PtRh4Ti5 (P4/mmm)
functional: r2SCAN
density of states within about 0.2 eV of the Fermi energy: 1.074 states/eV per atom

Ni3Se (Cmcm)
functional: PBEsol
density of states within about 0.2 eV of the Fermi energy: 1.118 states/eV per atom

Co3Lu2NiSi4 (C222)
functional: HSEsol
density of states within about 0.2 eV of the Fermi energy: 0.382 states/eV per atom

Mn2NpSi2 (I4/mmm)
functional: r2SCAN
density of states within about 0.2 eV of the Fermi energy: 0.761 states/eV per atom
spin polarization near the Fermi level: -20.92 %
largest local magnetic moment (spin contribution): 3.476 μB

Fe5Si (P4/mmm)
functional: AM05
density of states within about 0.2 eV of the Fermi energy: 0.845 states/eV per atom
spin polarization near the Fermi level: -42.67 %
largest local magnetic moment (spin contribution): 2.518 μB

BiGeIn (Cm)
functional: optB86b-vdW
density of states within about 0.2 eV of the Fermi energy: 0.442 states/eV per atom

Nb7Ru (Im-3m), [001] axis strained by +4.5%, remaining dimensions unchanged
functional: vdW-DF2
density of states within about 0.2 eV of the Fermi energy: 1.093 states/eV per atom

Ag4CuIn3 (P3m1), +1.6% equibiaxial strain in (11-20), other strain components zero
functional: optB88-vdW
density of states within about 0.2 eV of the Fermi energy: 0.295 states/eV per atom

MnAg5 (Cmmm)
functional: HSE06
density of states within about 0.2 eV of the Fermi energy: 0.273 states/eV per atom
spin polarization near the Fermi level: -13.48 %
largest local magnetic moment (spin contribution): 4.673 μB

MnSe2 (R-3m)
functional: rev-vdW-DF2
density of states within about 0.2 eV of the Fermi energy: 0.570 states/eV per atom
spin polarization near the Fermi level: -28.38 %
largest local magnetic moment (spin contribution): 2.750 μB
experiment: MnSe2 (cubic, Pa-3): ordered moment 5 μB (for Mn, 4.2 K)

CNb2Se2 (R-3m)
functional: OFR2
remark: doubtful: the average over energy may be far from the value at the Fermi level itself, and can even change the other way
density of states within about 0.2 eV of the Fermi energy: 0.231 states/eV per atom

Cd2SnS2Te (P-3m1)
functional: PBEsol
density of states within about 0.2 eV of the Fermi energy: 0.154 states/eV per atom

C4Si3Sn3 (Imm2)
functional: r2SCAN
density of states within about 0.2 eV of the Fermi energy: 0.199 states/eV per atom

P2TeZr2 (Immm)
functional: M11-L
density of states within about 0.2 eV of the Fermi energy: 0.063 states/eV per atom

RuCo2NiPtAl5 (Amm2)
functional: LDA
density of states within about 0.2 eV of the Fermi energy: 0.450 states/eV per atom

Ag2In2MgSr (P-3m1), -0.5% biaxial strain parallel to (0001)
functional: BLYP
density of states within about 0.2 eV of the Fermi energy: 0.425 states/eV per atom

Co2Ta (Fd-3m), at a pressure of 3 GPa
functional: HISS
density of states within about 0.2 eV of the Fermi energy: 0.630 states/eV per atom
spin polarization near the Fermi level: 3.03 %
largest local magnetic moment (spin contribution): 1.685 μB

SrPbZnSb2 (Cmc21)
functional: PBEsol
density of states within about 0.2 eV of the Fermi energy: 0.086 states/eV per atom

Sr6Pt2Au (P-31m), +1.2% biaxial strain in the (0001) plane
functional: MS-PBEl
remark: doubtful: the k-mesh, or the interpolation on it, may be too coarse
density of states within about 0.2 eV of the Fermi energy: 0.548 states/eV per atom

Co4Ga5Rh (P4/mmm), under uniaxial strain of +0.5% in the [001] direction
functional: HSE06
density of states within about 0.2 eV of the Fermi energy: 0.315 states/eV per atom
spin polarization near the Fermi level: -19.78 %
largest local magnetic moment (spin contribution): 1.206 μB

HfInSe2 (R-3m)
functional: mBEEF
density of states within about 0.2 eV of the Fermi energy: 0.433 states/eV per atom
mean magnitude of the group velocity on the Fermi surface: 6.019 10⁵ m/s

GaMn4Tl (Cmmm)
functional: r2SCAN
density of states within about 0.2 eV of the Fermi energy: 0.993 states/eV per atom

PdAuCu3 (C2/c), +4.5% shear strain between [010] and [100]
functional: SG4
density of states within about 0.2 eV of the Fermi energy: 0.316 states/eV per atom

C3La2Ta2 (C2/m)
functional: optPBE-vdW
density of states within about 0.2 eV of the Fermi energy: 0.685 states/eV per atom